DFT results

When Al(Me-amd)I adsorbed on Al-terminated Ni2Al3(10-11) (Me-amd: N,N'-dimethylacetamidinate) is calculated with rev-vdW-DF2, the length of the C–C bond in the adsorbed state is 1.52 Å and the aluminum–iodine bond length in the adsorbate is 2.54 Å.